First-principles data

LDA run on Ti-In-Sn compound Ti6InSn (space group P-6m2) finished: lowest zone-center optical phonon frequency (negative if imaginary) = 82.42 cm-1
PET-OMat-S (machine-learned potential) run on Ti-Cr-Ru-Ir compound TiCrRu5Ir (space group Amm2), at 4 GPa finished: lowest zone-center optical phonon frequency (negative if imaginary) = 100.9 cm-1